Calculated properties

DD-PBE0 on HSE06 geometries run on Si, Sn_{Si}–V_{Si}, charge +1, spin 1/2, about C2h symmetry, nucleus: Si with 4 Si at 2.35 to 2.36 Å, 3.89 Å from the atom with the most spin, mean of 4 alike (remark: sensitive to the k-mesh; the isotropic part lacks core polarization) finished: isotropic part of the ²⁹Si hyperfine tensor = -6.95 MHz, axial component b of the ²⁹Si hyperfine tensor (A∥ = a + 2b) = -2.89 MHz